DFT results

Formula & Case & Theory & Remark & Result \\
\hline
Al+P co-substituted HfO$_{2}$ with the tetragonal P42/nmc structure (cation-site fractions: 9.38% Al, 9.38% P) & stress-free, one quasi-random Hf26Al3P3O64 cell & r²SCAN+rVV10 & the tetragonal cell is distorted, and is tetragonal only on average & O effective coordination number 2.7; average bond distance of O to its bonded neighbors 1.977 Å \\
vacancy-compensated Sc-doped Hf$_{0.25}$Zr$_{0.75}$O$_{2}$ (monoclinic, P21/c) with 12.5% Sc on cation sites and 3.12% vacancies on O sites & stress-free, one quasi-random Zr21Hf7Sc4O62 cell & r²SCAN+rVV10 & - & O effective coordination number 3.4; average bond distance of O to its bonded neighbors 2.131 Å \\
polar orthorhombic (Pca21) Hf0.5Zr0.5O2 with Ba on 3.12% of the cation sites and compensating vacancies on 1.56% of the O sites & clamped to the polar phase's (001) plane at +1% biaxial strain, in its own lowest orientation, one quasi-random Zr16Hf15BaO63 cell & r²SCAN+rVV10 & - & O effective coordination number 3.3; average bond distance of O to its bonded neighbors 2.139 Å \\
orthorhombic antipolar Hf$_{0.75}$Zr$_{0.25}$O$_{2}$ (space group No. 61, Pbca) containing calcium on 3.12% of its cation sites and charge-balancing oxygen vacancies on 1.56% of its O sites & stress-free, one quasi-random Hf23Zr8CaO63 cell & r²SCAN+rVV10 & - & O effective coordination number 3.4; average bond distance of O to its bonded neighbors 2.135 Å \\
ZrO$_{2}$ + 3.12 at.% Ba + 6.25 at.% Nb (cation basis), orthorhombic Pbca, antipolar & stress-free, one quasi-random Zr29Nb2BaO64 cell & r²SCAN+rVV10 & - & O effective coordination number 3.3; average bond distance of O to its bonded neighbors 2.140 Å \\
Hf$_{0.5}$Zr$_{0.5}$O$_{2}$ (polar orthorhombic, No. 29) doped with Al on 6.25% of cation sites and H on 3.12% of anion sites & stress-free, one quasi-random Hf15Zr15Al2O62H2 cell & r²SCAN+rVV10 & - & O effective coordination number 3.3; average bond distance of O to its bonded neighbors 2.113 Å; H effective coordination number 2.7; average bond distance of H to its bonded neighbors 2.064 Å \\
orthorhombic antipolar Hf$_{0.75}$Zr$_{0.25}$O$_{2}$ (space group No. 61, Pbca) containing barium on 6.25% of its cation sites and charge-balancing oxygen vacancies on 3.12% of its O sites & stress-free, one quasi-random Hf23Zr7Ba2O62 cell & r²SCAN+rVV10 & - & O effective coordination number 3.2; average bond distance of O to its bonded neighbors 2.129 Å \\
polar orthorhombic (Pca21) Hf0.5Zr0.5O2 with Sc on 12.5% of the cation sites and compensating vacancies on 3.12% of the O sites & clamped to the polar phase's (111) plane at 0% biaxial strain, in its own lowest orientation, one quasi-random Hf14Zr14Sc4O62 cell & r²SCAN+rVV10 & - & O effective coordination number 3.4; average bond distance of O to its bonded neighbors 2.134 Å \\
Mg+W co-substituted HfO$_{2}$ with the tetragonal P42/nmc structure (cation-site fractions: 6.25% Mg, 6.25% W) & stress-free, one quasi-random Hf28Mg2W2O64 cell & r²SCAN+rVV10 & the tetragonal cell is distorted, and is tetragonal only on average & O effective coordination number 3.1; average bond distance of O to its bonded neighbors 2.094 Å \\
antipolar orthorhombic (Pbca) ZrO2 with Sc on 3.12% of the cation sites and V on 3.12% of the cation sites & stress-free, one quasi-random Zr30ScVO64 cell & r²SCAN+rVV10 & - & O effective coordination number 3.4; average bond distance of O to its bonded neighbors 2.133 Å \\
(Al,W)-codoped HfO$_{2}$ in the non-polar Pbcn phase, with Al on 12.5% and W on 6.25% of cation sites & stress-free, one quasi-random Hf26Al4W2O64 cell & r²SCAN+rVV10 & - & O effective coordination number 2.8; average bond distance of O to its bonded neighbors 2.034 Å \\
tetragonal (P42/nmc) HfO2 with Ba on 6.25% of the cation sites and Nb on 12.5% of the cation sites & stress-free, one quasi-random Hf26Nb4Ba2O64 cell & r²SCAN+rVV10 & the tetragonal cell is distorted, and is tetragonal only on average & O effective coordination number 2.9; average bond distance of O to its bonded neighbors 2.099 Å \\
B3-type Zn$_{0.67}$Mg$_{0.33}$O with Sr at 4.17% cation-site occupancy & stress-free, one quasi-random Zn30Mg16Sr2O48 cell & r²SCAN+rVV10 & - & O effective coordination number 3.9; average bond distance of O to its bonded neighbors 1.974 Å \\